Computed values

Li3MnTi2S6 (C2/m) by r²SCAN => largest local spin moment inside an integration sphere 4.26 μB